First-principles data

r²SCAN predicts that orthorhombic Zn3Sn2O7 [#36] has a G-modulus of 79 GPa and an elastic modulus of 208 GPa.
r2SCAN+U predicts that ThPa3NbV4Si3O28 [P1] has a G-modulus of 24 GPa and an elastic modulus of 65 GPa.
r²SCAN predicts that hexagonal LaPdIn [#189] has a G-modulus of 24 GPa and an elastic modulus of 65 GPa.
r²SCAN predicts that orthorhombic Hf2BC [#63] has a G-modulus of 165 GPa and an elastic modulus of 396 GPa.